First-principles data

DD-r²SCANH run on MgSiAsP in I212121 finished: computed minimum direct energy gap = 2.119 eV
HSE06 run on ScAgSe2 in P2/m finished: computed minimum direct energy gap = 2.121 eV
SCAN0 run on W2Mo2S7Se in P3m1, -0.75% equibiaxial strain in (0001) finished: computed minimum direct energy gap = 2.751 eV
GFN1-xTB (tight binding) run on GeSi8C in R3m (remark: doubtful: the gap is so narrow that the bands may be crossed or inverted) finished: computed minimum direct energy gap = 0.116 eV
HSE06 run on LiC2Se2 in C2/m finished: computed minimum direct energy gap = 1.505 eV
r²SCAN run on BaSrS2O8 in R-3 finished: computed minimum direct energy gap = 6.722 eV
DD-r²SCANH run on Rb3ClBr2 in P-3m1 finished: computed minimum direct energy gap = 7.667 eV
GW (G0W0 from r²SCAN) run on CsLiAuBi in Ama2 finished: computed minimum direct energy gap = 0.746 eV
mTASK run on In5AlP4As2 in P3m1, +0.8% biaxial strain in the (0001) plane finished: computed minimum direct energy gap = 1.630 eV
r²SCAN run on ZnHfF6 in Fm-3m finished: computed minimum direct energy gap = 7.599 eV
DSH+SOC run on LuMoO4Cl in P-1, +2% equibiaxial strain in (001) finished: computed minimum direct energy gap = 5.544 eV
LDA run on MgSnO3 in Pnma, at the lattice parameters of CdSnO3 finished: computed minimum direct energy gap = 1.353 eV
HSE06 run on Mg2HgZnTe4 in Pmm2, under biaxial strain of +1.6% in the (100) plane, other dimensions fixed finished: computed minimum direct energy gap = 1.644 eV
HSE06 run on Mg4ZnSSeTe3 in Cm finished: computed minimum direct energy gap = 2.472 eV
GW (G0W0 from HSE06) run on Ga2AlInAs3Sb in Cm, +1% equibiaxial strain in (100) finished: computed minimum direct energy gap = 1.019 eV
HSE06 run on Al2PSb in R3m, at 4 gigapascals finished: computed minimum direct energy gap = 1.219 eV